At the RPBE//r²SCAN+rVV10 level, the etch step (*Ge)2SiCl2 + Cl(g) → (*Ge)SiCl3 + *Ge• (Cl• breaking the Si-Ge back bond, from the Si side; once the site has reacted with 1 Cl2) on (100)-(2×1) Si0.5Ge0.5 with one Cl on each dimer atom (at a site where one Si atom starts bonded to Cl at 2.03, Cl at 2.09, Ge at 2.37, Ge at 2.43 Å, 1.22 nm² cell) (remark: r2SCAN+rVV10 missed its lab check on barriers; a higher saddle may lie on the way; includes the strain of a crowded layer; one random arrangement of the alloy; semilocal DFT tends to lower or remove radicals' barriers; the path was followed in a higher electronic state; the saddle covers only a later part of the step; the saddle covers only part of the step; the saddle may be that of another motion) shows a reverse barrier of 1.97 eV.
According to rev-vdW-DF2//r²SCAN+rVV10, the ligand transfer O* + PCl3 → O-PCl2* + Cl*, which hands Cl to a top Mg atom (originally bonded to 5 O) on bare MgO(100) (1.41 nm² cell) (remark: not checked against measurements; a higher saddle may lie on the way; the saddle covers only a later part of the step; the saddle covers only part of the step; the saddle may be that of another motion) has a reverse barrier of 0.04 eV.
At the HISS level, an In-centred dangling bond with As₂O₂ back-bonding near the In-terminated InAs(001)/Al2O3 interface (1.0 Å into the InAs from interface 1, the upper cation-terminated (001) face of InAs against Al2O3, total charge 0, reaction: In-H → bare In + H in a nearby bond) (remark: one path at one site in one model; the atom ends bonded to another, not bare; the bonds that change differ from those named; an end point may not be fully relaxed; more than one step, with one saddle converged; HSE06 and r2SCAN have different tops; not checked against measurements) shows a reverse barrier of 1.14 eV.
According to r²SCAN, an In DB (neighbors: 2 P, 1 O) near the Al2O3/InP(001) interface (In-terminated InP) (0.4 Å into the InP from interface 2, the lower cation-terminated (001) face of InP against Al2O3, total charge 0, reaction: In-H + H2O → In-OH + H2) (remark: one path at one site in one model; an end point may not be fully relaxed; not checked against measurements) has a reverse barrier of 1.23 eV.
According to RPBE//r²SCAN+rVV10, the reaction BH3(g) → BH2* + H* (dissociative adsorption; BH2 goes to the B atom and H to the Ge atom) at the two atoms of one dimer (bare Ge and bare B) on adsorbate-free Ge(001)-(2×1) (2.56 nm² cell) (remark: r2SCAN+rVV10 missed its lab check on barriers; a higher saddle may lie on the way; a lower path may exist; the saddle covers only a later part of the step; the saddle covers only part of the step) has a reverse barrier of 0.14 eV.
At the HSE06-D3(BJ)//r²SCAN+rVV10 level, the etch step (*O)3SiF + HF(g) + NH3(g) → (*O)2SiF2 + *OH + NH3(g) (HF breaking the Si-O back bond, with NH3 as the proton's relay) on amorphous SiO2 with 1.4 free OH per nm² (at the Si that starts bonded to F at 1.58, O at 1.62, O at 1.64 and O at 1.66 Å, whose 1.66 Å bond breaks, 1.45 nm² cell) (remark: r2SCAN+rVV10 missed its lab check on barriers; a barrierless path may exist; a higher saddle may lie on the way; one patch of a glass that a learned potential made; one site of one small amorphous model; the saddle covers only a later part of the step; the saddle covers only part of the step; the surface is metastable, as it has a lower form) shows a reverse barrier (from the adsorbed products) of 0.98 eV.
At the r²SCAN level, an O vacancy near the interface of SiO2 on strain-relaxed Si0.5Ge0.5(001) (0.1 Å into the Si0.5Ge0.5 from interface 1, total charge 0, reaction: Si-Si + H2 → Si-H + H-Si) (remark: one path at one site in one model; not checked against measurements) shows a reverse barrier of 1.73 eV.
At the r²SCAN+rVV10 level, the reaction H* + H* → H2(g) (recombinative desorption) at two neighbouring top atoms (N-H and N-H) on H-covered (000-1) surface of InN (H on three top atoms in four, 1.30 nm² cell) (remark: this method missed its lab check on barriers; a spin crossing wasn't calculated; its electronic state is in doubt) shows a reverse barrier (from the adsorbed products) of 0.19 eV.